Computed values

SrBiFeTiO6 in R3 by r²SCAN+U → bulk modulus B 122 GPa
orthorhombic Sr2SnS4 in Ama2 by r2SCAN meta-GGA → bulk modulus B 35 GPa
monoclinic ZrV3O9 in Cc by r²SCAN+U → bulk modulus B 35 GPa
monoclinic Cs2Bi4Se7 in P21/m by r2SCAN meta-GGA → bulk modulus B 28 GPa
cubic Sc6Ga2O in Fm-3m by r²SCAN+rVV10 → bulk modulus B 88 GPa
orthorhombic AgAsSe in Pnma by r2SCAN meta-GGA → bulk modulus B 48 GPa
orthorhombic SrAu2SiSe4 in I222 by r²SCAN+rVV10 → bulk modulus B 34 GPa
tetragonal Rh3CuZn4 in I4/mmm by r2SCAN meta-GGA → bulk modulus B 179 GPa